First-principles data

* N6Nb5Ta3 (space group Amm2): PET-OMat-S (machine-learned potential) B0 275 GPa
* O9Sr3Ta2Ti (space group P-3m1): MACE-MPA-0 (machine-learned potential) B0 172 GPa
* Al4As7GaIn3Sb (space group Pm): MACE-MPA-0 (machine-learned potential) B0 58 GPa
* aluminium monoxide (space group Immm): MACE-MPA-0 (machine-learned potential) B0 92 GPa
* Al4Co2Ru3Ta (space group Amm2): PBEsol B0 217 GPa
* Al2Co8Mn4SiSn (space group C2/m): MACE-MPA-0 (machine-learned potential) B0 177 GPa
* BiCa2S (space group R-3m): PBEsol B0 47 GPa
* AgCoH6K2 (space group P-3m1): PET-OMat-S (machine-learned potential) B0 28 GPa